Within DD-PBE0 on HSE06 geometries, a substitutional molybdenum impurity at the gallium site (Mo_Ga) in wurtzite GaN (charge +1, spin 1, about C3v symmetry, nucleus: Ga with 4 N at 1.94 to 1.98 Å, 3.27 Å from the atom with the most spin, mean of 3 alike) is found to have a quadrupole coupling eQVzz/h of ⁶⁹Ga of 10.6 MHz and a net spin on the atom (in its Voronoi cell) of 0.012 electrons.